Q: What does DFT-r2SCAN give for an O vacancy (charge +1; the missing O was bonded to 4 Ga; nearest metals Ga at 1.9 Å, Ga at 2.1 Å, Ga at 2.4 Å, Ga at 2.4 Å and Ga at 3.2 Å) in In-Ga-O in the amorphous phase (In:Ga at. ratio 1:5) (remark: not checked against measurements; a learned potential made the glass; this form is never the stable one in HSE06)?
A: The In, Ga and H hyperfine-induced ESR width (SD of the full spectrum about its centre) is 104.1 mT, the overall ESR hyperfine broadening from In, Ga and H nuclei (standard deviation σ, single dominant nucleus excluded) is 29.0 mT and the normalized participation ratio of the spin density (~180-atom cell) is 0.028.

Q: What does r²SCAN on r²SCAN+rVV10 geometries give for a Si atom (in HI2Si; bonded to H and 2 I, and to O of the surface) of reacted SiH2I2 (split into HI2Si (on O) and H (on Si)) on dehydrated amorphous SiO2 surface exposing strained silicon atoms and bearing 1.4 free OH groups per square nanometer (adsorption density 0.69 nm⁻²) (remark: one small patch, and a learned potential made the glass; the surface is metastable, as it has a lower form; other products may be lower)?
A: The atoms-in-molecules (AIM) charge on Si in the ground state is 2.55 e, the net Bader charge of the core-ionized silicon atom, core-hole charge included is 1.52 e and the core-hole-induced increase in the adsorbate's Bader electron count (overestimates CT) is 0.23.

Task: estimate the r²SCAN-D4//ωB97X-D3(BJ) result for dissociative electron capture by gaseous ICN to give CI⁻ and atomic nitrogen (parent molecule: cyanogen iodide) (remark: not checked against measurements).
Answer: thermochemical threshold at 0 K 6.15 eV

Task: estimate the B3LYP-D4/C-PCM result for the first transition state in the aqueous cleavage of the Si-F bond of Si(OH)3-F by water (helped by NH4⁺) (3 further explicit waters, etchant at 1 mol/L, associative path; at this point: Si-O forms).
Answer: interatomic distance r(Si-F) for the bond to the departing group 1.635 angstrom, modulus of the imaginary frequency ωi 61 1/cm, d(Si–O) of the forming bond 2.380 angstrom and entering group–reaction centre–leaving group angle 178 deg